First-principles data

compound	space group	method	static dielectric constant ε0
Ac2GeF2	P-3m1	r²SCAN	30.9
Hf2(CN2)N2	P-3m1	r²SCAN	17.3